Calculated properties

ZrSSe (Se-Zr-S from the bottom) on ZrS₂ bilayer with the ZrS₂ layer on AbC and the ZrSSe layer on BcA sites, stacking listed bottom to top, anions in uppercase, layers strained to a common in-plane lattice constant; r2SCAN+rVV10 (remark: not checked against measurements); E − E(AbC AbC) 23.33 meV per unit cell; interlayer distance between facing atomic planes 3.193 Å; electrostatic potential offset between vacuum plateaus (top minus bottom) 79.7 mV; rigid-layer shear (C) mode frequency 12.2 cm⁻¹; rigid-layer breathing mode frequency 35.1 cm⁻¹; interlayer charge transfer (electrons moved from the lower to the upper layer) -0.83 ×10¹² cm⁻²